Within PBEsol, Ag_Cu (site 3 of 4) in intermetallic MgY3Cu8 (Cm) (1 out of 24) is found to have a N(E) within ~0.4 eV of E_F of 0.599 states/eV per atom.

Within r²SCAN, Nb_Ti in delta′-dititanium nitride (5% Nb-doped) is found to have a N(E) within ~0.4 eV of E_F of 0.466 states/eV per atom.

A neutral Ru-on-Co antisite in VRuCoSi3 (R3m) (24-atom cell) was studied in PBEsol, where its N(E) within ~0.4 eV of E_F equals 0.632 states/eV per atom.

Neutral V_C (next to 3 Nb and 3 Ti) in niobium titanium carbide NbTi2C3 (P-3m1) (24-atom host supercell) was studied in r²SCAN, where its N(E) within ~0.4 eV of E_F equals 0.265 states/eV per atom.

the ytterbium nickel germanide YbNi2Ge2 (I4/mmm) was studied in AM05, where its N(E) within ~0.4 eV of E_F equals 0.639 states/eV per atom.

Within r²SCAN, P_N in zirconium tin nitride Zr3SnN (Cmcm) (1 out of 6) is found to have a N(E) within ~0.4 eV of E_F of 0.470 states/eV per atom.

Au3In3BiSb2 (P3m1) was studied in optB88-vdW (remark: doubtful), where its N(E) within ~0.4 eV of E_F equals 0.430 states/eV per atom.

Within BEEF-vdW, intermetallic Nb2Ru3In (P4/mmm) is found to have a N(E) within ~0.4 eV of E_F of 0.918 states/eV per atom.